Simulation summary

According to r2SCAN on r2SCAN+rVV10 geometries, a surface O atom (bonded to H, Ga and In; donating an H bond to O; 0.3 Å below the adsorbate-free surface's top heavy atom) beside reacted HCl (split into Cl (on Zn) and H (on O)) on bare amorphous InGaZnO4 substrate (coverage = 0.86/nm2) (remark: one small patch, and a learned potential made the glass; other products may be lower) has a Bader charge of O (ground state) of -1.25 e and a Bader charge of O (with the core hole, counting its charge) of -0.79 e.
According to transition-state theory on rev-vdW-DF2//r2SCAN+rVV10, the reaction AsH3 → AsH2* + H* (with the H going to the surface's O, opening one of the surface's Si-O bonds) on SiOCH, modeled as methylated amorphous SiO2 with 2.8 Si-CH3 and 1.4 OH per nm² (1.45 nm² supercell, gas pressure 10 Pa) (remark: this method missed its lab check on sticking probabilities; a lower path may exist; one patch of a glass that a learned potential made; the slab may have a lower form; with estimated vibrations) has a log10 of the rate constant of the reaction from the adsorbed state in s⁻¹ (250 °C) of -14.0.
At the PBEsol + Landauer transport level, W at the (10-12)[1-210] symmetric tilt boundary in hexagonal close-packed Ru (occupying Ru lattice sites, 1.46 solutes per nm²) (remark: the same calculation in r2SCAN missed its lab check on pure metals' clean boundaries; may not be converged) shows a specific resistance added to the clean boundary's of 0.002 fΩ m², a specific resistance of 0.547 fΩ m², a mean electron reflection probability of 48.7 % and a Landauer conductance per area of 0.8903 ×10¹⁵ S/m².